| formula | case | method | remark | ΔE_ads (negative means binding) [eV] |
|---|---|---|---|---|
| EtSH adsorbed on amorphous Al2O3 with 7.2 F per nm² | adsorbed without dissociation, 0.90/nm² | ωB97M-V//r2SCAN+rVV10 | not checked against measurements; one small patch, and a learned potential made the glass; the surface is metastable, as it has a lower form; a bond of the surface opens | -1.25 |